Calculated properties

Ag4 Hf1 S1 Te3 [Cm]
functional: r2SCAN+rVV10+SOC
electron effective mass m*: 0.39 mₑ

Ni5 Zr1 [Cmmm]
functional: hybrid DFT (HSE06)
cell volume per atom: 12.0 Å³/atom

Na2ZnSiSe4 [I-42m]
functional: PBEsol+D4
lowest optical phonon frequency at Γ (imaginary shown as negative): 75.40 1/cm
orientationally averaged electronic relative permittivity ε_r,∞: 6.621
n_avg (long-wavelength limit, mean over directions): 2.573
signed birefringence (n_ε − n_ω): 0.347

Ag1 Au1 Sn1 [R-3m]
functional: hybrid DFT (HSE06)
calculated E_gap: 0.00 eV

Bi2 Hg1 Li2 Mg1 [P-4m2]
functional: PBEsol+D3(BJ)
calculated E_gap: 0.00 eV

Mg3BN3 [P4/mmm], +2.4% shear strain between [110] and [001]
functional: DFT-PBEsol
lowest optical phonon frequency at Γ (imaginary shown as negative): 145.1 1/cm
Tr(κ_L)/3 at 300 K: 15.34 W/m-K
phonon thermal conductivity perpendicular to the c-axis at 300 K: 17.55 W/m-K
phonon thermal conductivity along the c-axis at 300 K: 10.94 W/m-K
average lattice thermal conductivity of the isotopically pure crystal at 300 K: 15.79 W/m-K

geikielite (magnesium titanium trioxide) [R-3], uniaxial [0001] strain of -1.5%
functional: DFT (r2SCAN)
cell parameter a: 5.069 Å
cell parameter along the c axis: 13.66 Å
ρ: 3.939 g/cm3
average distance from each atom to its closest neighbor: 1.905 Å
minimum first-shell distance around Mg: 2.037 Å
maximum distance from Mg to its first-shell neighbors: 2.139 Å
measured: unstrained MgTiO3 (geikielite, R-3): a = 5.054, c = 13.905 Å (powder, 298 K, after cooling from 890 C, X-ray diffraction); unstrained MgTiO3 (hexagonal, R-3): density = 3.85 g/cm³ (298 K)

YRu2AsSi [I4mm]
functional: DFT-PBEsol
second-order elastic constant C33: 260.6 GPa
second-order elastic constant C44: 79.82 GPa
unscreened plasma energy averaged over polarisation directions: 4.635 eV
intraband plasma frequency ω_p (E ∥ ab): 3.917 eV
intraband plasma energy for polarisation parallel to the c axis: 5.811 eV
direction-averaged ρλ: 14.70 10⁻¹⁶ Ω m²

La1 Ni1 O4 [P-1], uniaxial [001] strain of -2%
functional: PET-OMat-S (machine-learned potential)
cell volume per atom: 13.1 Å³/atom

Li1 Nb1 O6 Sc2 [R3]
functional: MACE-MPA-0 (machine-learned potential)
lowest optical phonon frequency at Γ (imaginary shown as negative): 133.2 1/cm

At1 Ba4 Cl3 H4 [I4mm]
functional: DFT-PBEsol
hole effective mass (harmonic mean over directions): 0.941 mₑ
G_VRH: 12.21 GPa
E_VRH: 31.98 GPa
highest Γ-point phonon frequency of the simulation cell: 886.7 1/cm
mixing energy relative to BaHAt and BaHCl in the P4/nmm structure: 43.74 meV atom⁻¹
polycrystalline Poisson's ratio ν (Hill average): 0.309

Cs1 Ga1 H1 N1 [P3m1]
functional: DFT-PBEsol
cell volume per atom: 16.1 Å³/atom